## •Si≡C3 center with F added close to the SiO2/4H-SiC{0001} interface of model 2, interface 1 (SiO2 on the silicon face, (0001), of 4H-SiC), 0.8 Å into the 4H-SiC
HSE results
remark: one site in one model
total spin magnetic moment (q = 0): 0.00 μ_B
minimum bond length at the F atom (F–Si bond), charge state 0: 1.59 Å
atomic charge of F in the intrinsic atomic orbital basis, charge state 0: -0.52 e

## an O vacancy with added Se near the interface of amorphous SiO2 on amorphous InGaZnO4 (model 2), 1.2 Å into the amorphous InGaZnO4 from interface 1
HSE results
remark: one site in one model
total spin magnetic moment (q = 0): 0.00 μ_B
minimum bond length at the Se atom (Se–Zn bond), charge state 0: 2.302 Å
atomic charge of Se in the intrinsic atomic orbital basis, charge state 0: -0.65 e

## V_O near the a-Al2O3/a-InGaZnO4 interface, 5.1 Å deep in the a-InGaZnO4 layer measured from interface 1, bonded to 2 Ga and 2 Zn
HSE results
remark: one site in one model
total spin magnetic moment (q = +2): 0.00 μ_B
minimum Zn–Zn distance across the vacancy (q = +2): 2.89 Å

## a Si vacancy near the interface of pseudomorphic Si0.75Ge0.25 on Si(001), 4.8 Å into the Si from interface 1, at a site bonded to 4 Si
HSE results
remark: one site in one model
total spin magnetic moment (q = 0): 0.00 μ_B
minimum Si–Si distance across the vacancy (q = 0): 2.95 Å

## single Cl atom on freestanding graphene with a pore formed by removing one C₆ ring and replacing the 6 edge atoms with N, at the maximum of the minimum-energy path through the sheet
rev-vdW-DF2 on r2SCAN+rVV10 geometries results
total spin magnetic moment: 1.5 μ_B

## Si dangling bond (backed by two Si and one O) with added H near the interface of HfO2/SiO2 on Si(001) (model 2), 0.6 Å deep in Si, interface 1, top SiO2/Si(001) interface
HSE results
remark: one site in one model
total spin magnetic moment (q = 0): 0.00 μ_B

## isolated Na adatom on an unsupported 1T-HfS2 monolayer
HSE results
remark: a carrier spreads over the cell; such sites, shapes and spins missed their lab check
total spin magnetisation (q = 0): 1 μ_B
nearest-neighbour Na–S distance in charge state 0: 2.76 Å
vertical distance of Na above the outermost atomic plane, charge 0: 1.81 Å
Bader partial charge on the Na atom, cell charge 0: 0.90 e

## free-standing 2H-WS2 monolayer with Bi at the S site
HSE results
remark: such sites, shapes and spins missed their lab check
total spin magnetisation (q = -1): 0.0 μ_B
nearest-neighbour Bi–W distance in charge state -1: 2.83 Å
Bader partial charge on the Bi atom, cell charge -1: 0.16 e

## interstitial H near the interface of amorphous ZrO2 on amorphous Al2O3, 0.6 Å into the amorphous Al2O3 from interface 1, bonded to 1 O at charge +1, bonded to 2 Zr at charge -1
HSE results
remark: one site in one model
total spin magnetic moment (q = -1): 0.00 μ_B
minimum bond length at the H atom (H–Zr bond), charge state -1: 1.972 Å
atomic charge of H in the intrinsic atomic orbital basis, charge state -1: -0.25 e

## substitutional zinc (Zn_Hf) near the interface in an amorphous HfO2-on-InGaZn4O7 stack, both layers amorphous, a-HfO2 side, 1.0 Å from interface 1, site with 5 O nearest neighbors
HSE results
remark: one site in one model
total spin magnetic moment (q = +1): 1 μ_B
minimum bond length at the Zn atom (Zn–O bond), charge state +1: 1.958 Å
atomic charge of Zn in the intrinsic atomic orbital basis, charge state +1: 1.49 e
highest Hirshfeld atomic spin density, on O, q = +1: 0.58 μ_B

## free-standing 2H-MoTe2 monolayer with Sc at the Mo site
HSE results
remark: may be a broken-symmetry spin state; such sites, shapes and spins missed their lab check
total spin magnetisation (q = -2): 1 μ_B

## one O2 molecule on free-standing monolayer 1H-MoS2 with one S vacancy in the upper face, in its physisorption well on the upper side
HSE06-D3(BJ) on r2SCAN+rVV10 geometries results
remark: the molecule can also react with the sheet
total spin magnetic moment: 2 μ_B
theoretical Γ-point band gap (80-atom sheet supercell): 1.70 eV

## V_O with added F near the a-HfO2/a-In3GaZn2O8 interface, d_int = 2.0 Å (in a-HfO2, from interface #1)
HSE results
remark: one site in one model
total spin magnetic moment (q = +1): 0.00 μ_B
minimum bond length at the F atom (F–Hf bond), charge state +1: 2.326 Å
atomic charge of F in the intrinsic atomic orbital basis, charge state +1: -0.56 e

## vacancy of As in free-standing monolayer arsenene (buckled honeycomb)
HSE results
remark: such sites, shapes and spins missed their lab check
total spin magnetisation (q = +1): 0.0 μ_B
total spin magnetisation (q = 0): 1 μ_B
total spin magnetisation (q = -1): 2 μ_B

## extra Ru atom in hydrogenated amorphous silicon carbide (SiC:H) with 42% H, defect charge +2, energetically preferred site of each cell, arithmetic mean over cells
r²SCAN results
remark: the glass is a bond-switching model
total magnetic moment: 0 μ_B

## Nb_Pt point defect in suspended monolayer 1T-PtSe2
HSE results
remark: the spin is unsure; may be a broken-symmetry spin state; such sites, shapes and spins missed their lab check
total spin magnetisation (q = -1): 0.0 μ_B

## an extra La atom in hydrogenated amorphous silicon, with 10% H, charge +1, mean over cells
r²SCAN results
remark: a learned potential made the glass; a saddle is unconfirmed
M_tot (migration transition state): 0 μ_B
closest-atom distance from La in the transition-state configuration for migration: 2.59 Å
deformation energy of the glass at the diffusion transition state: 2.91 eV

## interstitial Cu in a-SiOₓ with stoichiometry parameter x = 1.75, defect charge 0, energetically preferred site of each cell, arithmetic mean over cells
r²SCAN results
remark: the glass is a bond-switching model
total magnetic moment: 1 μ_B

## an O vacancy with added N near the interface of amorphous HfO2 on amorphous InGa3Zn2O8, 0.7 Å into the amorphous InGa3Zn2O8 from interface 1
HSE results
remark: one site in one model
total spin magnetic moment (q = +1): 0.00 μ_B
minimum bond length at the N atom (N–O bond), charge state +1: 1.444 Å
atomic charge of N in the intrinsic atomic orbital basis, charge state +1: -0.77 e

## missing O atom near the interface of a HfO2 film on Si(001), Si(001)/a-HfO2, lower interface (#2), 2.6 Å into the HfO2, bonded to 3 Hf
HSE results
remark: one site in one model
total spin magnetic moment (q = 0): 0.00 μ_B
minimum Hf–Hf distance across the vacancy (q = 0): 3.16 Å

## V_O with added N near the a-HfO2/a-In2O3 interface, d_int = 0.0 Å (in a-HfO2, from interface #1)
HSE results
remark: one site in one model
total spin magnetic moment (q = -1): 0.00 μ_B
minimum bond length at the N atom (N–Hf bond), charge state -1: 2.116 Å
atomic charge of N in the intrinsic atomic orbital basis, charge state -1: -0.94 e

## one Br atom on a free-standing trigonal prismatic (1H) WS2 monolayer with one top-plane S atom removed, at the maximum of the minimum-energy path through the sheet
rev-vdW-DF2 on r2SCAN+rVV10 geometries results
remark: bonds of the sheet break open
total spin magnetic moment: 1 μ_B

## an adatom of Sb on free-standing monolayer 1T-SnS2
HSE results
remark: such sites, shapes and spins missed their lab check
total spin magnetisation (q = -1): 0.0 μ_B
nearest-neighbour Sb–S distance in charge state -1: 2.58 Å
vertical distance of Sb above the outermost atomic plane, charge -1: 1.10 Å
Bader partial charge on the Sb atom, cell charge -1: 0.60 e

## SiO2 on Si(001) (model 4), Si dangling bond (backed by three Si, a centre of the Pb family) near the interface, 1.3 Å into the Si from interface 1
HSE results
remark: one site in one model
total spin magnetic moment (q = +1): 0.00 μ_B
shortest interatomic distance from the Si atom to a bonded neighbor, Si, charge state +1: 2.306 Å
atomic charge of Si in the intrinsic atomic orbital basis, charge state +1: 0.15 e